Computed values

r²SCAN gives beta-PbO (#57) a harmonic mean of the directional hole effective masses of 2.147 mₑ.

DFT-LDA gives Sn2BiNbO6 (#146) a harmonic mean of the directional hole effective masses of 0.599 mₑ.

r²SCAN gives Sc2AlN3 (C2/m) a harmonic mean of the directional hole effective masses of 0.414 mₑ.

LAK predicts that CaMgTe2 (#156) (remark: doubtful) has a harmonic mean of the directional hole effective masses of 1.296 mₑ.

GGA-PBEsol gives ordered NaTa0.5Nb0.5O3 (#83) (remark: doubtful) a harmonic mean of the directional hole effective masses of 1.626 mₑ.

DFT-LDA gives BaSrTiSnO6 (#216) a harmonic mean of the directional hole effective masses of 1.043 mₑ, a Voigt–Reuss–Hill shear modulus of 108.4 GPa, an E_Hill of 271.4 GPa and a highest Gamma-point phonon wavenumber of the calculated cell of 804.7 cm⁻¹.

DFT-LDA predicts that a freestanding sheet of r-BN (#160) (3L) has a harmonic mean of the directional hole effective masses of 1.095 mₑ.

GGA-PBE predicts that Zr4NiPd3Sn4 (#215) has a harmonic mean of the directional hole effective masses of 0.544 mₑ, a Voigt–Reuss–Hill shear modulus of 59.39 GPa, an E_Hill of 152.8 GPa, a highest Gamma-point phonon wavenumber of the calculated cell of 209.8 cm⁻¹, an energy of mixing ΔE_mix (reference states: ZrNiSn and ZrPdSn, both in space group F-43m) of 6.182 meV/atom and a Poisson's ratio ν_H in the Hill approximation of 0.286.

r²SCAN predicts that ordered GaTe0.5Se0.5 (#156) has a harmonic mean of the directional hole effective masses of 0.210 mₑ.

r²SCAN predicts that Al6As5P (#157) has a harmonic mean of the directional hole effective masses of 0.336 mₑ.

DFT-LDA predicts that Sn3Ge6Se4S2Te3 (Cm) (remark: doubtful) has a harmonic mean of the directional hole effective masses of 0.207 mₑ.

GGA-PBEsol predicts that LuInAl2O6 (#146) has a harmonic mean of the directional hole effective masses of 2.148 mₑ and an energy of mixing ΔE_mix (reference states: LuAlO3 and InAlO3, both in space group R3c) of 12.76 meV/atom.